Computed values

an adlayer of CN on Si-terminated HfSi(210) (axes b < c < a), 1.07 nm² cell; r2SCAN+rVV10//rev-vdW-DF2 (remark: not checked against measurements; the surface itself rearranges); ΔEf per adsorbate at θ = 6.5 nm⁻² (ref. CH4(g), NH3(g), H2(g)) 2.61 eV
platinum (111) substrate carrying an adsorbed layer of atomic silicon, 1.29 nm² cell; r2SCAN+rVV10//rev-vdW-DF2 (remark: the surface itself rearranges); mean formation energy per adsorbate at 11.7 per nm², against SiH4(g) and H2(g) -1.07 eV; mean formation energy per adsorbate at 14.8 per nm², against SiH4(g) and H2(g) -0.90 eV
an adlayer of MoCp on Si-terminated hexagonal MoSi2(10-11), 1.07 nm² cell; r2SCAN+rVV10//rev-vdW-DF2 (remark: not checked against measurements); E_f per adsorbate at 0.9 nm⁻² (average, referenced to Mo(s), CH4(g) and H2(g)) 4.77 eV; E_f per adsorbate at 1.9 nm⁻² (average, referenced to Mo(s), CH4(g) and H2(g)) 4.84 eV; E_f per adsorbate at 2.8 nm⁻² (average, referenced to Mo(s), CH4(g) and H2(g)) 4.91 eV
adlayer of NiCp on Si-terminated NiSi2(111), 1.54 nm² cell; optB88-vdW//rev-vdW-DF2 (remark: not checked against measurements); E_f per adsorbate at 0.7 nm⁻² (average, referenced to Ni(s), CH4(g) and H2(g)) 4.64 eV; E_f per adsorbate at 1.3 nm⁻² (average, referenced to Ni(s), CH4(g) and H2(g)) 4.61 eV; E_f per adsorbate at 2.0 nm⁻² (average, referenced to Ni(s), CH4(g) and H2(g)) 4.62 eV; E_f per adsorbate at 2.6 nm⁻² (average, referenced to Ni(s), CH4(g) and H2(g)) 4.58 eV; E_f per adsorbate at 3.9 nm⁻² (average, referenced to Ni(s), CH4(g) and H2(g)) 5.20 eV
an adlayer of atomic Cl on Al-terminated RuAl(100), 1.07 nm² cell; rev-vdW-DF2 (remark: not checked against measurements); mean formation energy per adsorbate at 11.2 per nm², against Cl2(g) -1.96 eV
Rh(211) slab with a NH2 adsorbate layer, 1.07 nm² cell; RPBE//rev-vdW-DF2 (remark: the surface itself rearranges); mean formation energy per adsorbate at 15.0 per nm², against NH3(g) and H2(g) 0.76 eV
Mo(110) slab with a CHC adsorbate layer, 1.12 nm² cell; RPBE//rev-vdW-DF2; mean formation energy per adsorbate at 0.9 per nm², against CH4(g) and H2(g) 1.72 eV; mean formation energy per adsorbate at 1.8 per nm², against CH4(g) and H2(g) 1.68 eV; mean formation energy per adsorbate at 2.7 per nm², against CH4(g) and H2(g) 1.69 eV; mean formation energy per adsorbate at 3.6 per nm², against CH4(g) and H2(g) 1.70 eV; mean formation energy per adsorbate at 4.5 per nm², against CH4(g) and H2(g) 1.87 eV; mean formation energy per adsorbate at 5.3 per nm², against CH4(g) and H2(g) 2.00 eV
an adlayer of atomic H on Al/Ni-terminated NiAl(110), 0.94 nm² cell; rev-vdW-DF2 (remark: not checked against measurements; the surface itself rearranges); mean formation energy per adsorbate at 21.3 per nm², against H2(g) 0.01 eV; mean formation energy per adsorbate at 23.4 per nm², against H2(g) 0.06 eV
an adlayer of atomic F on Si-terminated MnP-type RhSi(011) (axes b < a < c), 1.58 nm² cell; RPBE//rev-vdW-DF2 (remark: not checked against measurements; the surface itself rearranges; lies above a mixture of thinner and denser layers in rev-vdW-DF2); mean formation energy per adsorbate at 7.6 per nm², against F2(g) -3.52 eV
copper (111) substrate carrying an adsorbed layer of atomic fluorine, 0.9 nm² cell; RPBE//rev-vdW-DF2; mean formation energy per adsorbate at 15.5 per nm², against F2(g) -1.85 eV; mean formation energy per adsorbate at 17.7 per nm², against F2(g) -1.62 eV
adlayer of Cp on Si-terminated C54-TiSi2(111), 1.82 nm² cell; optB88-vdW//rev-vdW-DF2 (remark: not checked against measurements); mean formation energy per adsorbate at 5.0 per nm², against CH4(g) and H2(g) 5.85 eV
adlayer of HfCp on Hf/N-terminated HfN(100), 1.03 nm² cell; r2SCAN+rVV10//rev-vdW-DF2 (remark: not checked against measurements; lies above a mixture of thinner and denser layers in rev-vdW-DF2; may be too high, as it was run without spin); E_f per adsorbate at 1.9 nm⁻² (average, referenced to Hf(s), CH4(g) and H2(g)) 5.11 eV; E_f per adsorbate at 2.9 nm⁻² (average, referenced to Hf(s), CH4(g) and H2(g)) 4.80 eV
N(CH3)2 adlayer on the Si-terminated TiSi(210) surface (b < c < a), 0.97 nm² cell; optB88-vdW//rev-vdW-DF2 (remark: not checked against measurements); ΔEf per adsorbate at θ = 1.0 nm⁻² (ref. CH4(g), NH3(g), H2(g)) 0.98 eV; ΔEf per adsorbate at θ = 2.1 nm⁻² (ref. CH4(g), NH3(g), H2(g)) 1.00 eV; ΔEf per adsorbate at θ = 3.1 nm⁻² (ref. CH4(g), NH3(g), H2(g)) 0.98 eV; ΔEf per adsorbate at θ = 4.1 nm⁻² (ref. CH4(g), NH3(g), H2(g)) 1.01 eV; ΔEf per adsorbate at θ = 5.1 nm⁻² (ref. CH4(g), NH3(g), H2(g)) 1.19 eV; ΔEf per adsorbate at θ = 6.2 nm⁻² (ref. CH4(g), NH3(g), H2(g)) 1.61 eV
an adlayer of atomic O on Sc/Si-terminated ScSi(010) (axes c < a < b), 1.16 nm² cell; optB88-vdW//rev-vdW-DF2 (remark: not checked against measurements; the surface itself rearranges; the program warned about an electronic state; may be far too high, as forms that rebuild the surface were set aside); mean formation energy per adsorbate at 15.5 per nm², against O2(g) -4.37 eV
C overlayer of adatoms on Si-terminated NbSi2(10-12), 1.53 nm² cell; r2SCAN+rVV10//rev-vdW-DF2 (remark: not checked against measurements; the surface itself rearranges; at best metastable in rev-vdW-DF2; lies above a mixture of thinner and denser layers in rev-vdW-DF2); mean formation energy per adsorbate at 7.8 per nm², against CH4(g) and H2(g) 2.38 eV; mean formation energy per adsorbate at 9.1 per nm², against CH4(g) and H2(g) 2.47 eV; mean formation energy per adsorbate at 9.8 per nm², against CH4(g) and H2(g) 2.48 eV
NH-covered Al-terminated Al3Ta(110), 1.4 nm² cell; RPBE//rev-vdW-DF2 (remark: not checked against measurements); mean formation energy per adsorbate at 0.7 per nm², against NH3(g) and H2(g) -0.43 eV; mean formation energy per adsorbate at 2.2 per nm², against NH3(g) and H2(g) -0.43 eV; mean formation energy per adsorbate at 4.3 per nm², against NH3(g) and H2(g) -0.32 eV
atomic N overlayer on the Co-Si co-terminated (110) face of CoSi2, 1.21 nm² cell; r2SCAN+rVV10//rev-vdW-DF2 (remark: not checked against measurements; the surface itself rearranges; lies above a mixture of thinner and denser layers in rev-vdW-DF2; may be far too high, as forms that rebuild the surface were set aside); mean formation energy per adsorbate at 13.2 per nm², against N2(g) -0.66 eV
adlayer of atomic C on Ni-terminated δ-Ni2Si(100) (axes b < a < c), 1.05 nm² cell; r2SCAN+rVV10//rev-vdW-DF2 (remark: not checked against measurements; the surface itself rearranges; may be far too high, as forms that rebuild the surface were set aside); mean formation energy per adsorbate at 7.6 per nm², against CH4(g) and H2(g) 2.94 eV
atomic H overlayer on the Al-Rh co-terminated (110) face of RhAl, 1.01 nm² cell; r2SCAN+rVV10//rev-vdW-DF2 (remark: not checked against measurements); mean formation energy per adsorbate at 15.8 per nm², against H2(g) -0.37 eV; mean formation energy per adsorbate at 17.8 per nm², against H2(g) -0.27 eV; mean formation energy per adsorbate at 21.8 per nm², against H2(g) -0.12 eV; mean formation energy per adsorbate at 23.7 per nm², against H2(g) -0.07 eV
Ru(10-15) slab with a CH adsorbate layer, 1.35 nm² cell; RPBE//rev-vdW-DF2; mean formation energy per adsorbate at 0.7 per nm², against CH4(g) and H2(g) 0.87 eV; mean formation energy per adsorbate at 3.0 per nm², against CH4(g) and H2(g) 0.82 eV; mean formation energy per adsorbate at 5.9 per nm², against CH4(g) and H2(g) 0.99 eV; mean formation energy per adsorbate at 8.9 per nm², against CH4(g) and H2(g) 1.11 eV; mean formation energy per adsorbate at 11.8 per nm², against CH4(g) and H2(g) 1.19 eV; mean formation energy per adsorbate at 12.6 per nm², against CH4(g) and H2(g) 1.30 eV
CH-covered Si-terminated Mo5Si3(110), 1.01 nm² cell; rev-vdW-DF2 (remark: not checked against measurements; at best metastable in rev-vdW-DF2); mean formation energy per adsorbate at 9.9 per nm², against CH4(g) and H2(g) 1.37 eV; mean formation energy per adsorbate at 11.9 per nm², against CH4(g) and H2(g) 1.58 eV
an adlayer of CH on Co/Si-terminated CoSi(100), 1.17 nm² cell; rev-vdW-DF2 (remark: not checked against measurements; lies above a mixture of thinner and denser layers in rev-vdW-DF2); mean formation energy per adsorbate at 8.5 per nm², against CH4(g) and H2(g) 1.79 eV
an adlayer of atomic N on Al-terminated γ-TiAl(110), 1.37 nm² cell; optB88-vdW//rev-vdW-DF2 (remark: not checked against measurements; the surface itself rearranges; may be far too high, as forms that rebuild the surface were set aside); mean formation energy per adsorbate at 14.6 per nm², against N2(g) -1.89 eV
nickel (111) substrate carrying an adsorbed layer of atomic oxygen, 0.85 nm² cell; RPBE//rev-vdW-DF2 (remark: not checked against measurements; the surface itself rearranges); mean formation energy per adsorbate at 14.2 per nm², against O2(g) -1.05 eV
PtSi(011) (axes b < a < c), Si-terminated, with an atomic Cl adlayer, 1.58 nm² cell; rev-vdW-DF2 (remark: not checked against measurements; the surface itself rearranges; lies above a mixture of thinner and denser layers in rev-vdW-DF2); mean formation energy per adsorbate at 8.9 per nm², against Cl2(g) -1.78 eV
CH3O-covered Al-terminated Al3Ti(110), 1.4 nm² cell; RPBE//rev-vdW-DF2 (remark: not checked against measurements; the surface itself rearranges; at best metastable in rev-vdW-DF2); ΔEf per adsorbate at θ = 10.7 nm⁻² (ref. CH4(g), H2O(g), H2(g)) 0.85 eV
Ir(211) slab with a SiF adsorbate layer, 1.09 nm² cell; r2SCAN+rVV10//rev-vdW-DF2; ΔEf per adsorbate at θ = 11.0 nm⁻² (ref. HF(g), SiH4(g), H2(g)) -3.31 eV
adlayer of Cp on Si-terminated IrSi(011) (axes b < a < c), 1.57 nm² cell; r2SCAN+rVV10//rev-vdW-DF2 (remark: not checked against measurements; at best metastable in rev-vdW-DF2; a forced packing, past saturation); mean formation energy per adsorbate at 5.7 per nm², against CH4(g) and H2(g) 6.79 eV
an adlayer of CH2CHCH2 on Ni/Si-terminated NiSi(010) (axes b < a < c), 1.16 nm² cell; rev-vdW-DF2 (remark: not checked against measurements; the surface itself rearranges); mean formation energy per adsorbate at 1.7 per nm², against CH4(g) and H2(g) 1.61 eV
CH on CsCl-type RuSi(110) with mixed Ru/Si termination, 0.97 nm² cell; optB88-vdW//rev-vdW-DF2 (remark: not checked against measurements); mean formation energy per adsorbate at 1.0 per nm², against CH4(g) and H2(g) 1.55 eV; mean formation energy per adsorbate at 4.1 per nm², against CH4(g) and H2(g) 1.44 eV; mean formation energy per adsorbate at 6.2 per nm², against CH4(g) and H2(g) 1.44 eV; mean formation energy per adsorbate at 8.2 per nm², against CH4(g) and H2(g) 1.54 eV; mean formation energy per adsorbate at 9.3 per nm², against CH4(g) and H2(g) 1.62 eV; mean formation energy per adsorbate at 10.3 per nm², against CH4(g) and H2(g) 1.68 eV
an adlayer of (CH3)3CN on N-terminated ε-TaN(10-11), 1.96 nm² cell; rev-vdW-DF2 (remark: not checked against measurements); ΔEf per adsorbate at θ = 3.6 nm⁻² (ref. CH4(g), NH3(g), H2(g)) 0.80 eV
an adlayer of CH3O on Si-terminated Mo3Si(110), 1.35 nm² cell; rev-vdW-DF2 (remark: not checked against measurements; the surface itself rearranges; at best metastable in rev-vdW-DF2); ΔEf per adsorbate at θ = 12.6 nm⁻² (ref. CH4(g), H2O(g), H2(g)) 0.90 eV